| Compound | Case | Method | Remark | Result |
|---|---|---|---|---|
| amorphous In-Ga-Zn-O (In:Ga:Zn = 2:2:1) | In atom (bonded to 5 O at 2.06 to 2.19 Å), sample 6, generated by quenching, no defect introduced | HSE06 on r2SCAN geometries | such values missed their lab check, which had only other elements; a learned potential made the glass | C_Q(¹¹⁵In) 219 MHz |
| an isolated pair of neutral Cr and Cs atoms | lowest electronic state found, head-on collision, by centre-of-mass energy | scalar-relativistic ωB97M-V | not checked against measurements | distance of closest approach at 1000 eV 0.618 Å; distance of closest approach at 3000 eV 0.4412 Å |
| Pt atom occupying an Ta site in amorphous Ta₄N₅ | averaged over sites | RPBE on r2SCAN geometries | not checked against measurements; a learned potential made the glass | E_sub (vs. bulk Pt and bulk Ta) 1.96 eV |
| a-InGaZnO₄ at a low density of 5.53 g/cm³ | Zn atom (neighbours O at 1.94, 1.99, 2.01 and 2.02 Å; nearest metal Zn at 2.92 Å; 2.48 Å from the defect) at interstitial H (charge 0; as H on metal; nearest metals Zn at 1.8 Å, Zn at 1.8 Å, Zn at 2.5 Å, Zn at 2.6 Å and Ga at 2.8 Å) | r²SCAN | a learned potential made the glass; the structure isn't a minimum in HSE06; the isotropic part lacks core polarization; this form is never the stable one in HSE06 | ⁶⁷Zn Fermi contact coupling constant -6.4 MHz; ⁶⁷Zn HFC tensor principal value of least magnitude -5.5 MHz; ⁶⁷Zn hyperfine coupling Ayy (intermediate-magnitude principal value) -6.4 MHz; largest-magnitude ⁶⁷Zn A-tensor principal component -7.2 MHz |
| a-HfO₂ between tungsten (110) contacts | Hf atom (bonded to 4 O at 2.00 to 2.04 Å and 1 W at 3.18 Å; 2.5 Å into the amorphous HfO2 from the electrode's outer plane) in a stack | r²SCAN | one small model of the interface; the stack has a lower, rebuilt form | net atomic charge of Hf from Bader analysis of the ground state 2.36 e; electron gain Δn at the core-hole site (bands within ~1 eV of EF) 0.57 |
| Si replacing Al at the 180° (213̄0) DW in wurtzite-phase AlN | charge state +1, one defect per 81 Å² of an IDB* kinked every 2½ cells, wall step displacing the kinks, -2% biaxial strain perpendicular to the polarization | LDA on r2SCAN+rVV10 geometries | not checked against measurements; uncorrected for its images' field, which can attract the wall | activation energy for the domain wall to step through the defect (easier direction) 1.749 eV; barrier to the wall stepping through the defect in the less favorable direction 1.750 eV; largest overall uphill energy for the domain wall to get past the defect, easier of the two directions 1.750 eV; overall energy barrier for the domain wall to pass the defect, harder direction 1.792 eV |
| single gas-phase pair of neutral Li and O atoms | lowest state found, referenced to the free atoms | scalar-relativistic ωB97M-V | not checked against measurements | interatomic potential at 0.25 Å 397.1 eV; interatomic potential at 0.3 Å 259.9 eV; interatomic potential at 0.35 Å 175.9 eV; interatomic potential at 0.4 Å 123.0 eV; interatomic potential at 0.45 Å 88.74 eV; interatomic potential at 0.5 Å 66.12 eV |
| the gas-phase reaction AlF → Al + F | - | RPBE//PBE0-D3(BJ) | not checked against measurements | reaction enthalpy ΔrH at T = 298 K 650.9 kJ mol⁻¹ |
| (100)-oriented TiO₂/GeO₂ superlattice in the rutile structure | P2/m, 1:3 cation planes per period, zero-stress geometry, ideal rutile frame, monodomain, fixed strain, 0 K | LDA | the same calculation in r2SCAN+rVV10 missed its lab check; undoped rutile TiO2 comes out much too soft | finite-field dielectric constant along the stacking direction between ±1 MV/cm 18.9; polarization change ΔP⊥ under 1 MV/cm applied normal to the layers 1.58 μC/cm²; energy-storage density W at E = 1 MV/cm (E ⊥ layers) 0.79 J/cm³ |
| the reaction SiH2F* → SiH2* + F* on Ru/Si-terminated CsCl-type RuSi(110) | - | RPBE//rev-vdW-DF2 | not checked against measurements | energy of reaction with all species adsorbed separately 0.84 eV |
| amorphous Al₂O₃ surface with an OH density of 7.2 nm⁻² | bis(cyclopentadienyl)ruthenium adsorbed, 1.11 nm² surface unit cell | HSE06-D3(BJ)//r2SCAN+rVV10 | not checked against measurements; one patch of a glass that a learned potential made; the slab has a lower form | adsorption energy for molecular (undissociated) adsorption, negative if favorable -0.99 eV |
| aluminum–yttrium co-doped tetragonal HfO₂ (P42/nmc), on 6.25% and 6.25% of cation sites respectively, with 3.12% of O sites vacant as compensation | unstressed, disorder represented by a single Hf₂₈Al₂Y₂O₆₂ quasirandom cell | LDA | not checked against measurements; the tetragonal cell is distorted, and is tetragonal only on average | theoretical VBM–CBM gap (counting any defect levels) 4.22 eV |